First-principles data

amorphous InGaZnO4 of low density (4.75 g/cm³), O atom (bonded to 2 In and 1 Ga; 3.21 Å from the defect) at interstitial H (charge +1; as a hydroxyl; nearest metals In at 2.7 Å, In at 2.8 Å, Zn at 2.9 Å, In at 3.2 Å and In at 3.6 Å); LAK on r2SCAN geometries (remark: such values missed their lab check; a learned potential made the glass; includes a lasting rearrangement of the glass); C_Q(¹⁷O): 3.66 MHz